First-principles data

The (112̄0) surface plane of B₄P₂AsSb (R3m, #160) (d_slab = 6.7 Å) was studied in r2SCAN+D4, where its surface energy equals 1.55 J/m².